Calculated properties

- clean W(110) surface, reaction SiMe3(OMe) → C4H11OSi* + H* (by C-H scission; SiMe3(OMe) = methoxytrimethylsilane), 1.13 nm² supercell: RPBE//r²SCAN+rVV10 (remark: not checked against measurements) reaction energy with the products still adsorbed and the surface annealed, referenced to the separated reactants -0.30 eV
- breakdown of CH3C already adsorbed on Al/Ni-terminated NiAl(110) into CH3* and adsorbed C: optB88-vdW//rev-vdW-DF2 (remark: not checked against measurements) energy of reaction with all species adsorbed separately 0.73 eV
- otherwise clean Si(001)-2×1, strained by −1.5% in its plane, reaction SiH2* → SiH* + H* (decomposition of an adsorbed fragment; the group's H moves to a surface Si atom that is bonded to its site) bridging neighbouring atoms of two dimers in one row (Si and Si), 2.29 nm² cell: rev-vdW-DF2//r²SCAN+rVV10 (remark: not checked against measurements) reaction energy for forming the product at the most favorable site found -0.55 eV
- α-cristobalite SiO2(101) surface with 4.9 single silanols/nm², etch step (*O)3Sn(OH) + HF(g) + H2O(g) → (*O)3SnF + H2O(g) + H2O(g) (HF replacing OH, with H2O as the proton's relay; Sn in place of the reacting Si atom), 1.63 nm² surface cell: HSE06-D3(BJ)//r²SCAN+rVV10 with a ωB97M-V cluster correction (remark: not checked against measurements) relative energy of the separated products (separated reactants = 0) -0.11 eV, reaction energy from separated reactants to adsorbed products -1.41 eV, E_des (both gaseous products together) 1.30 eV
- OH-terminated amorphous HfO2 (6.7 OH nm⁻²), reaction O-H* + Hf(MeCp)2Me(OMe) → O-Hf(MeCp)2(OMe)* + CH4 (Hf(MeCp)2Me(OMe) = methoxo(methyl)bis(methylcyclopentadienyl)hafnium) at a full inhibitor layer of trimethoxy(propyl)silane (bound by Si(nPr)(OMe)3 + H* → SiC5H13O2* + CH4O; 2.5 per nm²), less one molecule per cell,, 1.19 nm² supercell: optB88-vdW//r²SCAN+rVV10 (remark: not checked against measurements; one patch of a glass that a learned potential made) reaction energy with the products still adsorbed, referenced to the separated reactants -1.67 eV, overall energy change of reaction from isolated reactants to isolated products -1.74 eV
- OH-terminated amorphous Al2O3 (7.2 OH nm⁻²), reaction O-H* + MoCl5 → O-MoCl4* + HCl at a full inhibitor layer of phenol (bound by phenol + OH* → C6H5O* + H2O; 3.6 per nm²), 1.11 nm² supercell: r²SCAN+rVV10 (remark: not checked against measurements; one patch of a glass that a learned potential made; the slab has a lower form) reaction energy with the products still adsorbed, referenced to the separated reactants 1.37 eV, overall energy change of reaction from isolated reactants to isolated products -0.13 eV
- Langmuir–Hinshelwood reaction O* + H2O* → 2 OH* on Ru(10-11): r²SCAN+rVV10//rev-vdW-DF2 (remark: not checked against measurements) energy of reaction with all species adsorbed separately -0.36 eV
- H atom transfer from adsorbed SiHBr to the Si-terminated (112) surface of tetragonal WSi2, leaving SiBr*: rev-vdW-DF2 (remark: not checked against measurements; the surface itself rearranges) energy of reaction with all species adsorbed separately -0.18 eV
- elementary step Co(PF2)(PF3)2* → Co(PF3)2* + PF2* on CoAl(110) with mixed Al/Co termination: optB88-vdW//rev-vdW-DF2 (remark: this method puts whole depositions too far uphill; the program warned about an electronic state) energy of reaction with all species adsorbed separately 0.02 eV
- CCCHCC(ads) → CHCC(ads) + C2(ads) on ScSi(010) (Sc/Si termination, cell axes c < a < b): optB88-vdW//rev-vdW-DF2 (remark: not checked against measurements; the program warned about an electronic state) energy of reaction with all species adsorbed separately -0.17 eV
- surface reaction Si3H8_ads + Br_ads → SiH3SiH2SiH2_ads + HBr_ads on Si-terminated C54-TiSi2(111): r²SCAN+rVV10//rev-vdW-DF2 (remark: not checked against measurements) energy of reaction with all species adsorbed separately 0.80 eV
- dissociation of adsorbed BF into B* and F* on Mo(110) at a B precoverage of 23.2 nm⁻², surface cell area 1.12 nm²: optB88-vdW//rev-vdW-DF2 (remark: not checked against measurements) energy of reaction with all species adsorbed separately -0.02 eV
- TaF3(ads) → TaF2(ads) + F(ads) on Al-terminated Al3Ta(110): optB88-vdW//rev-vdW-DF2 (remark: this method puts whole depositions too far uphill) energy of reaction with all species adsorbed separately 0.30 eV
- reaction Al(Me-amd)* → Al* + Me-amd* on Al-terminated RuAl(100), Me-amd: N,N'-dimethylacetamidinate: rev-vdW-DF2 (remark: this method puts whole depositions too far uphill) energy of reaction with all species adsorbed separately -0.14 eV
- the reaction CH3NCH2* → CH3NCH* + H* on N/Ti-terminated TiN(100): rev-vdW-DF2 (remark: not checked against measurements) energy of reaction with all species adsorbed separately 0.70 eV
- reaction TaNBr* + H* → TaN* + HBr* on N-terminated ε-TaN(10-11): optB88-vdW//rev-vdW-DF2 (remark: this method puts whole depositions too far uphill) energy of reaction with all species adsorbed separately 2.75 eV